OH-terminated amorphous SiO₂ (4.1 OH nm⁻²), tetrakis(ethylmethylamido)hafnium adsorbed on a full inhibitor layer of acetic acid (bound by AcOH + OH* → C2H3O2* + H2O; 3.4 per nm²), less one molecule per cell,, 1.45 nm² surface unit cell, gas-phase pressure of 10 Pa; transition-state theory on optB88-vdW//r²SCAN+rVV10 (remark: not checked against measurements; one patch of a glass that a learned potential made; the slab has a lower form; with estimated vibrations); log10 of the equilibrium fractional coverage of the molecular (non-dissociated) precursor state at 250 °C, ignoring its reactions: -10.1
NH₂/NH-terminated amorphous Si₃N₄ (4.3 NH₂/nm², 4.3 NH/nm²), ethanol adsorbed, 1.16 nm² surface unit cell, gas-phase pressure of 10 Pa; transition-state theory on ωB97M-V//r²SCAN+rVV10 (remark: not checked against measurements; one patch of a glass that a learned potential made; the slab has a lower form); log10 of the equilibrium fractional coverage of the molecular (non-dissociated) precursor state at 250 °C, ignoring its reactions: -4.9
clean W(110), MoCl5 adsorbed on a full inhibitor layer of butanoic acid (bound by nPrCOOH → C4H7O* + O* + ½ H2; 4.0 per nm²), less one molecule per cell,, 1.48 nm² surface unit cell, gas-phase pressure of 10 Pa; transition-state theory on r²SCAN+rVV10 (remark: not checked against measurements; with estimated vibrations); log10 of the equilibrium fractional coverage of the molecular (non-dissociated) precursor state at 400 °C, ignoring its reactions: 0.0